When WRh3 [Pm-3m] is calculated with DFT (LDA), the c<sub>44</sub> is 215.8 GPa, the ν<sub>H</sub> is 0.271, the aggregate compressional wave velocity V<sub>P</sub> is 6.240 km s⁻¹, the transverse wave speed c<sub>T</sub> in a polycrystalline solid is 3.496 km s⁻¹ and the elastic-constant Debye temperature T<sub>D</sub> is 484.2 K.
When Mo<sub>3</sub>SSe<sub>4</sub>Te [Cm] (-1.2% biaxial strain in the (100) plane) is calculated with r2SCAN+D3(BJ), the min. optical phonon freq. at Γ (imag. as negative) is 87.57 1/cm.
When Li<sub>2</sub>MgBr<sub>2</sub>Cl<sub>2</sub> [Cmmm] is calculated with DFT-HSE06 (remark: doubtful), the hole conductivity effective mass (directional harmonic mean) is 1.099 m0.
When HfOTe [P4/nmm] is calculated with ωB97X, the calculated lowest direct band-gap energy E<sub>dir</sub> is 6.380 eV.